DFT results

1. VSe2 in Pbca: DFT (PBEsol) magnetic moment per atom 0.36 μB per atom
2. Gd2Co2Si5Ge in Amm2: HSE06 hybrid DFT magnetic moment per atom 1.39 μB per atom